First-principles data

DFT-r2SCAN run on WSiC2 in R3m finished: ρλ perpendicular to the c-axis = 13.44 10⁻¹⁶ Ω m², bulk resistivity × MFP, c direction = 27.37 10⁻¹⁶ Ω m²
r2SCAN+D3(BJ) run on Al2B3N5 in R3m, rhombohedral, under biaxial strain of -2.25% in the (0001) plane, other dimensions fixed finished: calculated E_gap = 3.0 eV
DFT-r2SCAN run on zinc gallium telluride in P-42m, tetragonal, lattice parameters set to ZnAl2Te4 values (remark: doubtful) finished: average electronic part of the relative permittivity = 9.133, direction-averaged n(0) = 3.022
DFT-PBEsol run on Fe2CoGe in P4/mmm, tetragonal, (100) plane strained biaxially by +1% finished: calculated E_gap = 0.0 eV
DFT-HSE06 run on Ta3In in P4/mmm, tetragonal, (100) plane strained biaxially by +2.4% finished: calculated E_gap = 0.0 eV
DFT-HSE06 run on AlB2P3 in P3m1, trigonal, lattice parameters set to AlB2As3 values finished: calculated E_gap = 1.5 eV
revTPSS run on alpha-bismuth triborate in C2, monoclinic (remark: doubtful: it includes the strain energy of another functional's geometry) finished: formation enthalpy = -2.1 eV/atom
HSE06+BSE run on strontium hexafluorozirconate in P312, trigonal finished: EB of the lowest-lying direct exciton = 3.822 eV, energy of the first bright exciton = 6.295 eV, index of refraction n at a wavelength of 589 nm accounting for electron-hole attraction = 1.508
WC run on TaMo5 in P2/m, monoclinic, +2% [100] uniaxial strain finished: N(E) within ~0.2 eV of EF = 0.513 states/eV per atom, elastic strain energy = 5.594 meV/atom, uniaxial normal stress (compression negative) = 5.529 GPa
HSE03 run on CaLaTeSe in R3m, rhombohedral finished: calculated E_gap = 0.0 eV
HSEsol run on Mg2Cu3PtZn6 in Imm2, orthorhombic (remark: doubtful) finished: alloy formation enthalpy from the P6/mmm parent compounds MgPt2Zn3 and MgCu2Zn3 = -9.762 meV/atom
optPBE-vdW run on SrCaPtAu in C2, monoclinic finished: cell volume per atom = 26 Å³/atom